First-principles data

crystal & case & theory & remark & ruthenium 3d5/2 electron binding energy below the Fermi level after calibration against a single experimental peak [eV] & XPS chemical shift of Ru 3d5/2 from the substrate component [eV] \\
\hline
Ru(0001) slab with H adatoms in threefold fcc sites at full monolayer coverage & surface Ru atom (bonded to 4 H and 9 Ru; 0.1 Å above the adsorbate-free surface's top heavy atom) beside reacted Br2 (split into 2 × Br (on Ru)), coverage 0.99 per nm² & PBEsol ΔSCF on r²SCAN+rVV10 geometries & other products may be lower & 279.90 & -0.09 \\